First-principles data

When a Si atom (bonded to 2 N and 2 C) of intact adsorbed SiMe2(NMe2)2 on bare (101) surface of anatase TiO2 (coverage 0.86 per nm²) is calculated with PBEsol ΔSCF on r²SCAN+rVV10 geometries (remark: not checked against measurements), the Si 2p3/2 core-level shift relative to Si bonded to 2 N and 2 C in gas-phase SiMe2(NMe2)2 is 0.98 eV.